Computed values

Compound & Symmetry & Functional & Remark & Energy of mixing from Co5Te6 and Mn5Te6 in the R-3 structure [meV/atom] \\
\hline
MnCo4Te6 & R-3 & HSE & not the ground state; doubtful: the reference from which the result counts may be unsound & -187.3 \\